DFT results

crystal  symmetry  theory  enthalpy of mixing ΔH_mix from the Imm2 end members Al2SSe2 and Al2STe2 [meV atom⁻¹]
Al2STeSe  Cc  SCAN+rVV10  10.38